Calculated properties

4H-SiC in No. 186, Cr replacing Si, 4H polytype, charge +1, spin 1/2, on the hexagonal site of Si, about C1 symmetry, nucleus: C with 1 Cr at 1.89 Å and 3 Si at 1.90 to 1.92 Å, 1.89 Å from the atom with the most spin, mean of 3 alike by PBEsol on HSE06 geometries => carbon-13 contact hyperfine coupling -17.8 MHz, ¹³C anisotropic hyperfine parameter b (A∥ = a + 2b) 1.52 MHz, N↑ − N↓ in the atom's Voronoi cell -0.021 electrons
C in Fd-3m, interstitial H, charge 0, spin 1/2, about D3d symmetry, nucleus: C with 1 H at 1.13 Å and 3 C at 1.48 to 1.49 Å, with the most spin, mean of 2 alike by hybrid DFT (HSE06) => carbon-13 contact hyperfine coupling 129 MHz, ¹³C anisotropic hyperfine parameter b (A∥ = a + 2b) 52.0 MHz, N↑ − N↓ in the atom's Voronoi cell 0.340 electrons, s-projected spin magnetization within the atom's PAW sphere 0.026 electrons, atomic p spin population ρ_p (PAW sphere) 0.279 electrons